Simulation summary

crystal & case & theory & remark & result \\
\hline
tetragonal (P42/nmc) HfO2 with Sc on 6.25% of the cation sites and H on 3.12% of the anion sites & stress-free, one quasi-random Hf30Sc2O62H2 cell & HSE06 on r²SCAN+rVV10 geometries & not checked against measurements & theoretical band gap (counting any defect levels) 6.01 eV \\
Pca2₁ ZrO$_{2}$ with 6.25% La on cation sites, compensated by vacancies on 1.56% of O sites & biaxially strained (+2%) (001) film, single Zr$_{30}$La$_{2}$O$_{63}$ SQS, coherent polarization reversal, O-crossing path through Pbcm (cation planes traversed) & HSE06 on r²SCAN+rVV10 geometries & - & theoretical band gap (at the transition state) 4.60 eV \\
polar orthorhombic (Pca21) HfO2 with Y on 6.25% of the cation sites and compensating vacancies on 1.56% of the O sites & (001) film at 0% biaxial strain, one quasi-random Hf30Y2O63 cell, uniform polarization reversal with the polar and spacer layers swapping roles & HSE06 on r²SCAN+rVV10 geometries & - & theoretical band gap (at the transition state) 5.45 eV \\
polar orthorhombic (Pca21) ZrO2 with Er on 6.25% of the cation sites and compensating vacancies on 1.56% of the O sites & (111) film at +2% biaxial strain, one quasi-random Zr30Er2O63 cell, lowest unconstrained path found for polarization reversal in 32 formula units & HSE06 on r²SCAN+rVV10 geometries & 4f levels left out & theoretical band gap (at the transition state) 5.15 eV \\
Hf$_{0.5}$Zr$_{0.5}$O$_{2}$ in space group Pca2₁ (No. 29) & polar-phase (011) in-plane lattice, ε$_{∥}$ = -3%, this phase in its lowest-energy epitaxial orientation, single quasirandom Hf$_{16}$Zr$_{16}$O$_{64}$ supercell & r2SCAN & not checked against measurements & theoretical band gap 4.51 eV \\
antipolar Pbca phase of HfO$_{2}$ with Gd substituted on 6.25% of the cation sites and 1.56% of the O sites vacant for charge compensation & polar-phase (001) in-plane lattice, ε$_{∥}$ = -1%, this phase in its lowest-energy epitaxial orientation, single quasirandom Hf$_{30}$Gd$_{2}$O$_{63}$ supercell & HSE06 on r²SCAN+rVV10 geometries & not checked against measurements; 4f levels left out & theoretical band gap (counting any defect levels) 5.60 eV \\
antipolar orthorhombic (Pbca) ZrO$_{2}$ co-doped with 6.25 cat.% Al and 6.25 cat.% Ta & polar-phase (001) in-plane lattice, ε$_{∥}$ = +2%, this phase in its lowest-energy epitaxial orientation, single quasirandom Zr$_{28}$Al$_{2}$Ta$_{2}$O$_{64}$ supercell & PBEsol & not checked against measurements & theoretical band gap (counting any defect levels) 3.44 eV \\
monoclinic ZrO$_{2}$ of space group P21/c doped with Sc at a 3.12% cation-site fraction and H at a 1.56% anion-site fraction & relaxed lattice parameters and positions (zero stress), one Zr$_{31}$ScO$_{63}$H SQS, no configurational averaging & HSE06 & not checked against measurements & theoretical band gap (counting any defect levels) 5.34 eV \\